Simulation summary

* monoclinic hafnium oxide (P21/c), Ir substituting for Hf, charge 0, spin 1/2, about C1 symmetry, nucleus: O with 1 Ir at 1.97 Å and 2 Hf at 2.07 to 2.09 Å, 1.97 Å from the atom with the most spin: r2SCAN on HSE06 geometries quadrupole coupling eQVzz/h of ¹⁷O -5.45 MHz, net spin on the atom (in its Voronoi cell) 0.027 electrons